First-principles data

Mg2PtPd (space group Fm-3m), +1% uniaxial strain along [111], other dimensions held
functional: r2SCAN
average nearest-neighbour interatomic distance: 2.724 angstrom
shortest Pt nearest-neighbour distance: 2.724 angstrom
largest Pt–ligand distance in the first coordination shell: 2.748 angstrom

Li2Mg (space group Fd-3m)
functional: PBEsol
E_form: 0.0 eV per atom

ordered HfS1.25Te0.75 (space group Pm)
functional: PBE+D3(BJ)
unit-cell parameter a: 6.392 angstrom
b: 3.703 angstrom
lattice parameter c: 12.51 angstrom
crystal density: 7.058 g/cc
average nearest-neighbour interatomic distance: 2.611 angstrom
∠(a, c) of the conventional cell: 92.42 deg

ordered InSe0.5S0.5, 2D form, +1.5% in-plane biaxial strain
functional: PBE
CBM effective mass: 0.20 m₀